Relaxed structures from a DFT study of Be on Ga's site next to a vacancy of Ga in GaAs (F-43m)

They can include metastable forms and reference structures, such as a clean host or a free molecule. Learned potentials proposed many of the starting structures, and made any amorphous part.

A periodic cell (As108BeGa106, charge -1, net moment 3 μB), relaxed in HSE06:
215
Lattice="0 0 -17.0037 17.0042 0 0 0 -17.0043 0" pbc="T T T"
Ga 14.18 -8.495 -17.002
Ga 0.042 -5.627 -16.98
Be 2.871 -2.851 -16.986
As 1.504 -4.152 -15.687
As 4.16 -1.511 -15.683
As 1.423 -15.599 -15.592
As 7.042 -15.609 -15.619
As 12.756 -15.592 -15.589
As 4.246 -12.778 -15.61
As 9.911 -12.762 -15.591
As 15.592 -12.758 -15.587
As 1.419 -9.917 -15.589
As 7.078 -9.92 -15.59
As 12.756 -9.919 -15.588
As 4.248 -7.069 -15.593
As 9.913 -7.084 -15.587
As 15.603 -7.07 -15.592
As 12.752 -4.252 -15.587
As 7.07 -4.248 -15.59
As 9.912 -1.418 -15.591
As 15.596 -1.423 -15.586
Ga 0.01 -14.183 -14.178
Ga 5.662 -14.184 -14.18
Ga 11.335 -14.175 -14.173
Ga 2.831 -11.351 -14.185
Ga 8.497 -11.338 -14.174
Ga 14.173 -11.34 -14.171
Ga 0.002 -8.497 -14.17
Ga 5.657 -8.493 -14.18
Ga 11.334 -8.502 -14.172
Ga 8.489 -5.661 -14.177
Ga 14.177 -5.668 -14.17
Ga 2.809 -5.623 -14.215
Ga 0.042 -2.858 -14.211
Ga 5.627 -2.803 -14.215
Ga 11.331 -2.834 -14.172
Ga 2.858 -0.048 -14.218
Ga 8.479 -0.002 -14.187
Ga 14.176 -0.007 -14.173
As 4.243 -15.607 -12.773
As 9.911 -15.594 -12.762
As 15.59 -15.591 -12.754
As 1.418 -12.76 -12.755
As 7.08 -12.759 -12.759
As 12.753 -12.758 -12.753
As 4.249 -9.923 -12.763
As 9.917 -9.921 -12.754
As 15.59 -9.921 -12.753
As 1.424 -7.069 -12.77
As 7.079 -7.083 -12.755
As 12.753 -7.085 -12.753
As 9.913 -4.251 -12.754
As 4.248 -4.245 -12.769
As 15.603 -4.246 -12.768
As 1.419 -1.419 -12.766
As 7.068 -1.422 -12.769
As 12.751 -1.419 -12.752
Ga 2.838 -14.186 -11.347
Ga 8.501 -14.174 -11.339
Ga 14.175 -14.176 -11.335
Ga 0.005 -11.34 -11.335
Ga 5.664 -11.338 -11.34
Ga 11.336 -11.338 -11.336
Ga 2.83 -8.494 -11.344
Ga 8.497 -8.5 -11.339
Ga 14.172 -8.503 -11.335
Ga 0.002 -5.669 -11.341
Ga 5.657 -5.658 -11.345
Ga 11.334 -5.666 -11.337
Ga 2.835 -2.833 -11.348
Ga 8.489 -2.83 -11.344
Ga 14.18 -2.836 -11.343
Ga 0.01 -0.008 -11.343
Ga 5.665 -0.002 -11.344
Ga 11.332 -0.001 -11.332
As 1.42 -15.592 -9.92
As 7.083 -15.589 -9.922
As 12.761 -15.593 -9.911
As 4.25 -12.76 -9.923
As 9.92 -12.756 -9.919
As 15.592 -12.759 -9.914
As 1.422 -9.922 -9.917
As 7.082 -9.919 -9.92
As 12.754 -9.921 -9.917
As 4.249 -7.076 -9.916
As 9.917 -7.084 -9.918
As 15.59 -7.086 -9.917
As 12.756 -4.25 -9.92
As 1.419 -4.249 -9.921
As 7.078 -4.248 -9.919
As 4.249 -1.417 -9.921
As 9.909 -1.419 -9.914
As 15.592 -1.418 -9.919
Ga 0.009 -14.178 -8.493
Ga 5.668 -14.174 -8.501
Ga 11.34 -14.175 -8.499
Ga 2.838 -11.345 -8.493
Ga 8.502 -11.337 -8.501
Ga 14.174 -11.34 -8.498
Ga 0.005 -8.504 -8.498
Ga 5.664 -8.499 -8.5
Ga 11.336 -8.502 -8.5
Ga 2.831 -5.654 -8.488
Ga 8.497 -5.664 -8.5
Ga 14.173 -5.667 -8.498
Ga 0.004 -2.835 -8.499
Ga 5.661 -2.83 -8.495
Ga 11.336 -2.832 -8.497
Ga 2.839 0 -8.495
Ga 8.49 0.001 -8.49
Ga 14.187 -0.005 -8.486
As 4.258 -15.588 -7.082
As 9.92 -15.589 -7.082
As 15.617 -15.598 -7.057
As 1.426 -12.772 -7.067
As 7.086 -12.753 -7.085
As 12.761 -12.759 -7.079
As 4.25 -9.915 -7.079
As 9.92 -9.92 -7.082
As 15.592 -9.925 -7.079
As 1.418 -7.083 -7.079
As 7.08 -7.079 -7.08
As 12.754 -7.086 -7.081
As 15.592 -4.252 -7.08
As 4.246 -4.229 -7.06
As 9.911 -4.247 -7.077
As 1.422 -1.421 -7.082
As 7.066 -1.414 -7.067
As 12.761 -1.42 -7.075
Ga 8.498 -14.175 -5.664
Ga 14.184 -14.179 -5.66
Ga 0.009 -11.346 -5.66
Ga 5.668 -11.338 -5.665
Ga 11.34 -11.34 -5.664
Ga 2.838 -8.492 -5.653
Ga 8.501 -8.499 -5.665
Ga 14.175 -8.503 -5.662
Ga 0.01 -5.66 -5.656
Ga 5.662 -5.658 -5.654
Ga 11.335 -5.665 -5.663
Ga 8.483 -2.833 -5.653
Ga 14.188 -2.831 -5.653
Ga 11.337 -0.004 -5.661
Ga 2.837 -14.208 -5.63
Ga 2.839 -2.787 -5.614
Ga 0.056 -0.005 -5.618
Ga 5.625 -0.016 -5.623
As 7.078 -15.586 -4.252
As 4.258 -12.757 -4.25
As 1.539 -15.681 -4.158
As 12.759 -15.593 -4.246
As 9.92 -12.757 -4.249
As 15.617 -12.782 -4.24
As 1.42 -9.919 -4.246
As 7.083 -9.917 -4.249
As 12.761 -9.927 -4.245
As 4.243 -7.065 -4.231
As 9.911 -7.076 -4.245
As 15.59 -7.084 -4.247
As 1.422 -4.246 -4.239
As 7.042 -4.219 -4.229
As 12.756 -4.249 -4.247
As 9.914 -1.416 -4.247
As 15.613 -1.423 -4.231
As 4.151 -1.305 -4.154
Ga 0.057 -14.221 -2.83
Ga 5.624 -14.217 -2.817
Ga 11.337 -14.177 -2.831
Ga 14.188 -11.352 -2.829
Ga 2.839 -11.343 -2.834
Ga 8.49 -11.349 -2.835
Ga 0.01 -8.495 -2.826
Ga 5.665 -8.494 -2.832
Ga 11.332 -8.506 -2.833
Ga 8.479 -5.652 -2.833
Ga 14.176 -5.665 -2.828
Ga 2.858 -5.62 -2.786
Ga 0.047 -2.81 -2.793
Ga 5.575 -2.805 -2.797
Ga 11.334 -2.833 -2.83
Ga 8.484 -0.004 -2.83
Ga 14.185 -0.006 -2.829
As 4.149 -15.686 -1.53
As 9.914 -15.592 -1.418
As 15.613 -15.608 -1.412
As 1.422 -12.757 -1.413
As 7.066 -12.772 -1.421
As 12.761 -12.763 -1.414
As 4.249 -9.917 -1.418
As 9.909 -9.924 -1.416
As 15.592 -9.919 -1.416
As 1.419 -7.072 -1.415
As 7.068 -7.069 -1.412
As 12.751 -7.086 -1.415
As 15.596 -4.253 -1.412
As 9.912 -4.247 -1.416
As 7.066 -1.417 -1.417
As 12.756 -1.419 -1.415
As 4.159 -4.155 -1.323
As 1.489 -1.573 -1.261
Ga 2.84 -14.225 -0.048
Ga 8.483 -14.186 -0.002
Ga 14.188 -14.186 -0.003
Ga 0.004 -11.339 0
Ga 5.661 -11.344 -0.005
Ga 11.336 -11.341 -0.002
Ga 2.835 -8.491 -0.001
Ga 8.489 -8.494 -0.005
Ga 11.331 -5.666 -0.001
Ga 5.627 -5.623 -0.031
Ga 8.483 -2.832 -0.002
Ga 14.18 -2.836 0.001
Ga 0.047 -0.041 -0.024
Ga 5.575 -0.036 -0.03
Ga 11.334 -0.004 -0.002

A periodic cell (As108BeGa106, charge -2, net moment 2 μB), relaxed in HSE06:
215
Lattice="0 0 -17.0037 17.0042 0 0 0 -17.0043 0" pbc="T T T"
Ga 14.212 -2.791 -16.988
As 1.314 -15.676 -15.684
As 15.686 -1.325 -15.697
As 7.07 -15.597 -15.604
As 12.767 -15.587 -15.593
As 4.224 -12.796 -15.624
As 9.916 -12.76 -15.59
As 15.586 -12.765 -15.593
As 1.413 -9.926 -15.593
As 7.075 -9.931 -15.593
As 12.753 -9.923 -15.589
As 4.248 -7.082 -15.591
As 9.919 -7.083 -15.591
As 15.588 -7.082 -15.589
As 1.419 -4.239 -15.594
As 7.08 -4.248 -15.591
As 12.77 -4.234 -15.594
As 4.239 -1.414 -15.601
As 9.921 -1.418 -15.59
Ga 2.789 -16.98 -14.226
Ga 0.024 -14.209 -14.214
Ga 5.65 -14.182 -14.186
Ga 11.342 -14.182 -14.178
Ga 2.827 -11.359 -14.186
Ga 8.496 -11.344 -14.174
Ga 14.177 -11.348 -14.179
Ga 0.001 -8.504 -14.173
Ga 5.66 -8.506 -14.176
Ga 11.336 -8.503 -14.174
Ga 2.827 -5.661 -14.177
Ga 8.497 -5.665 -14.175
Ga 14.174 -5.658 -14.171
Ga 5.654 -2.824 -14.183
Ga 11.345 -2.831 -14.171
Ga 16.985 -2.788 -14.221
Ga 8.494 -0.003 -14.18
Ga 14.216 -0.022 -14.217
As 4.228 -15.597 -12.773
As 9.915 -15.591 -12.757
As 15.591 -15.59 -12.766
As 1.41 -12.771 -12.768
As 7.074 -12.763 -12.761
As 12.753 -12.758 -12.756
As 4.245 -9.93 -12.761
As 9.915 -9.922 -12.757
As 15.586 -9.922 -12.755
As 1.416 -7.083 -12.752
As 7.08 -7.087 -12.756
As 12.754 -7.083 -12.756
As 4.246 -4.247 -12.756
As 9.918 -4.249 -12.756
As 15.597 -4.23 -12.772
As 1.415 -1.412 -12.769
As 7.077 -1.417 -12.757
As 12.773 -1.411 -12.769
Ga 0.006 -17.002 -11.342
Ga 2.828 -14.179 -11.338
Ga 8.491 -14.179 -11.336
Ga 14.177 -14.18 -11.344
Ga 0.002 -11.347 -11.343
Ga 5.658 -11.348 -11.335
Ga 11.335 -11.342 -11.339
Ga 2.828 -8.506 -11.332
Ga 8.497 -8.505 -11.338
Ga 14.173 -8.501 -11.337
Ga 5.662 -5.665 -11.338
Ga 11.337 -5.665 -11.337
Ga 0.002 -5.649 -11.341
Ga 2.828 -2.821 -11.34
Ga 8.498 -2.831 -11.337
Ga 14.181 -2.827 -11.339
Ga 5.65 0 -11.342
Ga 11.346 -0.001 -11.343
As 1.417 -15.591 -9.911
As 7.07 -15.591 -9.915
As 12.76 -15.591 -9.917
As 4.246 -12.764 -9.912
As 9.913 -12.758 -9.922
As 15.589 -12.759 -9.921
As 1.416 -9.929 -9.914
As 7.079 -9.924 -9.922
As 12.753 -9.92 -9.921
As 4.245 -7.078 -9.912
As 9.917 -7.086 -9.921
As 15.591 -7.077 -9.923
As 1.417 -4.238 -9.911
As 7.08 -4.249 -9.918
As 12.758 -4.247 -9.922
As 4.244 -1.413 -9.912
As 9.917 -1.414 -9.92
As 15.597 -1.414 -9.912
Ga 2.833 -17.002 -8.47
Ga 14.189 -16.997 -8.486
Ga 5.643 -14.193 -8.474
Ga 11.336 -14.176 -8.503
Ga 17.002 -14.174 -8.487
Ga 2.823 -11.357 -8.484
Ga 8.494 -11.344 -8.5
Ga 14.173 -11.34 -8.502
Ga 0.002 -8.499 -8.499
Ga 5.661 -8.506 -8.501
Ga 11.336 -8.503 -8.501
Ga 8.499 -5.667 -8.502
Ga 14.178 -5.66 -8.497
Ga 2.836 -5.644 -8.481
Ga 0.02 -2.809 -8.472
Ga 5.663 -2.83 -8.489
Ga 11.34 -2.828 -8.501
Ga 8.487 -0.004 -8.488
As 9.922 -15.592 -7.082
As 15.607 -15.596 -7.059
As 1.422 -12.779 -7.06
As 7.078 -12.76 -7.083
As 12.753 -12.757 -7.086
As 4.245 -9.923 -7.083
As 9.915 -9.921 -7.087
As 15.591 -9.923 -7.082
As 1.416 -7.075 -7.077
As 7.079 -7.086 -7.087
As 12.756 -7.083 -7.086
As 4.24 -4.216 -7.051
As 9.921 -4.249 -7.088
As 15.592 -4.241 -7.078
As 7.063 -1.409 -7.063
As 12.758 -1.414 -7.082
As 4.236 -15.593 -7.039
As 1.422 -1.398 -7.039
Ga 11.348 -17.002 -5.653
Ga 8.494 -14.182 -5.663
Ga 14.18 -14.171 -5.664
Ga 5.649 -11.354 -5.659
Ga 16.999 -11.36 -5.66
Ga 11.337 -11.339 -5.668
Ga 2.83 -8.504 -5.661
Ga 8.496 -8.505 -5.667
Ga 14.176 -8.501 -5.667
Ga 5.665 -5.657 -5.669
Ga 11.339 -5.664 -5.666
Ga 8.495 -2.833 -5.67
Ga 14.188 -2.813 -5.652
Ga 0.083 -16.918 -5.571
Ga 2.736 -14.266 -5.574
Ga 0.015 -5.64 -5.649
Ga 2.897 -2.73 -5.569
Ga 5.586 -0.068 -5.585
As 7.074 -15.601 -4.263
As 4.227 -12.777 -4.263
As 9.919 -12.759 -4.253
As 7.076 -9.925 -4.253
As 12.757 -9.922 -4.251
As 9.918 -7.086 -4.252
As 15.593 -7.079 -4.251
As 12.758 -4.245 -4.252
As 9.917 -1.416 -4.25
As 15.603 -1.393 -4.25
As 12.776 -15.595 -4.234
As 15.595 -12.775 -4.233
As 1.416 -9.929 -4.249
As 4.246 -7.077 -4.249
As 7.085 -4.25 -4.25
As 1.43 -4.212 -4.24
As 1.58 -15.758 -4.031
As 4.113 -1.246 -4.034
Ga 0.028 -14.277 -2.885
Ga 5.621 -2.781 -2.915
Ga 14.227 -16.981 -2.785
Ga 5.634 -14.206 -2.844
Ga 11.346 -14.176 -2.836
Ga 2.829 -11.363 -2.829
Ga 14.177 -11.352 -2.839
Ga 8.492 -11.349 -2.838
Ga 0.003 -8.506 -2.835
Ga 5.661 -8.501 -2.835
Ga 11.335 -8.507 -2.837
Ga 8.498 -5.664 -2.835
Ga 14.176 -5.662 -2.831
Ga 2.831 -5.646 -2.829
Ga 0.024 -2.782 -2.809
Ga 11.342 -2.825 -2.83
Ga 8.49 0.001 -2.831
As 4.203 -15.644 -1.476
As 9.922 -15.591 -1.42
As 1.389 -12.777 -1.443
As 7.068 -12.771 -1.425
As 12.767 -12.768 -1.413
As 4.243 -9.924 -1.422
As 9.915 -9.929 -1.417
As 15.587 -9.924 -1.419
As 1.416 -7.081 -1.419
As 7.077 -7.08 -1.417
As 12.753 -7.087 -1.418
As 9.922 -4.25 -1.418
As 4.253 -4.22 -1.433
As 15.588 -4.239 -1.42
As 7.079 -1.437 -1.433
As 12.763 -1.414 -1.418
As 15.688 -15.659 -1.339
As 1.255 -1.352 -1.263
Be 16.985 -16.958 0.001
Ga 2.764 -14.245 -0.035
Ga 8.496 -14.18 -0.007
Ga 14.217 -14.215 -0.038
Ga 0.003 -11.358 -0.011
Ga 5.649 -11.357 -0.008
Ga 11.343 -11.35 -0.006
Ga 2.83 -8.503 -0.003
Ga 8.495 -8.505 -0.004
Ga 14.174 -8.505 -0.003
Ga 0.001 -5.655 -0.004
Ga 11.346 -5.658 0
Ga 5.649 -5.648 -0.013
Ga 2.802 -2.792 -0.047
Ga 8.498 -2.828 -0.008
Ga 5.642 -0.009 -0.045
Ga 11.347 0 -0.001
